DFT results

Heusler compound Ru2CrSi; r²SCAN; average volume per atom: 12.7 Å3/atom
strontium bismuth sulfide (Sr2Bi2S5) in P-3m1, #164; HSE06+D3; calculated band gap: 1.69 eV
lanthanum bismuth selenide (La5Bi4Se) in Immm, #71, (010)-oriented surface; r²SCAN (remark: on (010), nearest to Bi and La); r²SCAN barrier height ΔE‡ for dissociating adsorbed NH3: 1.55 eV; dissociative adsorption barrier of gas-phase NH3 (r2SCAN): 0.63 eV; r2SCAN transition-state energy for NH3 dissociation: 0.632 eV
CoCN2 in P63/mmc, interstitial C; r²SCAN (remark: with the framework broken); C binding energy (one added atom): -4.43 eV
Ni3GaGe2 in P6/mmm; r²SCAN; formation energy per atom: -0.31 eV/atom
Co2O(PO4) in I4_1/amd, #141; r²SCAN; average volume per atom: 10.7 Å3/atom
Ti4TaAl3 in P4/mmm; r²SCAN (remark: the magnetic order is undecided); maximum atomic magnetic moment μ_max: 0.24 Bohr magnetons; Js: 0.00 T; absolute spin polarisation at the Fermi level: 0.00 %; lowest energy among non-FM spin configurations, referenced to FM: -1 meV per magnetic atom
Ag8Hg4CoGe3O16 in C2; r²SCAN; shear modulus of elasticity: 16 GPa; Young modulus: 45 GPa